Computed values

h-BN strained by (+1, 0)% with C replacing B at (0,1) and (1,2) and N at (0,1) and (1,2), O replacing N at (-1,1) and Be replacing B at (-1,1) by r2SCAN Berry phase and orbital centroids → Stark dipole Δμ 4.77 D